{"compound": "the reaction CH3CH2I* → C2H5* + I* on Ir(111) precovered with 1.9 (MeCp) per nm²", "system": "1.61 nm² cell", "method": "harmonic transition-state theory on RPBE//rev-vdW-DF2", "remark": "further bonds break past the saddle", "log10(k_rev/s⁻¹) at 300 °C, per site at unit coverages": 0.2}
{"compound": "GaN(0001), with three F for every four top Ga atoms", "system": "reaction Ga(OCH3)2* + F* + CH3OH(g) → Ga(OCH3)3* + HF(g) at a top Ga atom (originally bonded to 3 N and 3 F), 1.40 nm² cell", "method": "HSE06-D3(BJ)//r2SCAN+rVV10", "remark": "not checked against measurements; a state may be metastable; the polar slab has an unscreened field", "reaction energy ΔE for taking up the ligand [eV]": -0.10}
{"compound": "Si(100)-(2×1), with one NH2 and one H on each dimer, and every NH2 on the same side of the row", "system": "band of the bend of NH bonded to two Si (the lower in wavenumber of 2 such; one mode per cell) at the reacting site after the step N-H* + SiMe3(NMe2) → N-SiMe3* + HNMe2, 1.2 nm² cell", "method": "r2SCAN+rVV10", "remark": "not checked against measurements; the product may have lower forms", "absolute IR intensity A per cell (E-field perpendicular to the surface) [km/mol]": 4.7}
{"compound": "gallium arsenide", "system": "gallium-on-arsenic antisite paired with boron replacing gallium (Ga_As–B_Ga), charge -1, spin 1/2, about Cs symmetry, nucleus: As with 4 Ga at 2.46 Å, 8.01 Å from the atom with the most spin, mean of 2 alike", "method": "HSE06 hybrid DFT", "net spin within the atom's Voronoi cell [electrons]": 0.020, "s contribution to the site's PAW-sphere spin magnetisation [electrons]": 0.001, "spin-up minus spin-down p occupation in the atom's PAW sphere [electrons]": 0.011}
{"compound": "pentatitanium trisilicide", "space_group": "#193", "system": "bromine interstitial (Br_i), p(Br2) = 1 bar, compound formation neglected", "method": "PBEsol on rescaled r2SCAN geometries", "remark": "not checked against measurements; beyond the dilute limit, so only a formal value", "base-10 logarithm of the solid solubility of bromine at 100 °C in atoms per matrix atom": 2.1, "base-10 logarithm of the solid solubility of bromine at 400 °C in atoms per matrix atom": -1.4}
{"compound": "zinc-blende ZnS", "space_group": "#216", "system": "ruthenium interstitial (Ru_i)", "method": "HSE06 hybrid DFT", "shortest Ru–S separation, defect charge +2 [Å]": 2.57, "shortest Ru–Zn separation, defect charge +1 [Å]": 2.55, "shortest Ru–Zn separation, defect charge 0 [Å]": 2.49, "shortest Ru–S separation, defect charge -1 [Å]": 2.29}
{"compound": "amorphous SiO2 with a surface OH density of 4.1 nm⁻²", "system": "band of the O-H stretch of hydrogen-bonded OH bonded to Si (one mode per cell) at the reacting site before the step O-H* + O-HfBr3* → (O)2HfBr2* + HBr (earlier: HfBr4 binds at O-H and loses Br as HBr), cell area 1.5 nm²", "method": "rev-vdW-DF2", "remark": "such values missed their lab check in r2SCAN+rVV10; one small patch, and a learned potential made the glass", "harmonic frequency [cm^-1]": 3363}
{"compound": "tantalum nitride", "space_group": "#189", "system": "V_N–C complex, C adjacent to 5 Ta", "method": "r2SCAN meta-GGA", "remark": "rough, from a coarse k-mesh", "V_rel [Å^3]": 1.1}